PtNi2CuAl2 (110) in P4mm, 4.1 Å slab
functional: PBEsol
density of states within about 0.2 eV of the Fermi energy: 0.733 states/eV per atom

Zr4C2TeSe in P-6m2
functional: PBEsol
density of states within about 0.2 eV of the Fermi energy: 0.220 states/eV per atom
G_Hill: 106.6 GPa
VRH-averaged elastic modulus E: 260.7 GPa
second-order elastic constant C11: 273.2 GPa
second-order elastic constant C12: 83.29 GPa
second-order elastic constant C13: 102.1 GPa